With DFT-r2SCAN, we obtain for Si substituting for Ni at the Σ5 (310)[001] symmetric tilt grain boundary in fluorite NiSi2 (most stable site, one antisite atom per 0.92 nm²) a shortest Si-Ni distance from the antisite atom of 2.27 Å, a shortest Si-Si distance from the antisite atom of 2.36 Å, a Bader charge of the Si antisite atom of 0.29 e and a Voronoi volume of the Si antisite atom of 14.6 Å³.